tetragonal BaSrIrO4 [I4mm] by DFT (PBE) => average DOS within approximately ±0.2 eV of the Fermi level 0.527 states/eV per atom
monoclinic Zr2NbCN2 [Cm], Cm order with 56% unlike pairs by DFT-LDA => average DOS within approximately ±0.4 eV of the Fermi level 0.453 states/eV per atom
cubic CaLaMn2O6 [Fm-3m] by DFT (PBEsol) (remark: doubtful) => spin polarisation in the vicinity of the Fermi level 24.09 %
tetragonal ordered Hf0.5Ti0.5N [P4/mmm], +2.4% shear strain between [100] and [001] by DFT (PBE) => average DOS within approximately ±0.2 eV of the Fermi level 0.418 states/eV per atom, ⟨v_F⟩ 7.230 10⁵ m/s, E_strain 2.628 meV atom⁻¹, tangential stress 3.240 GPa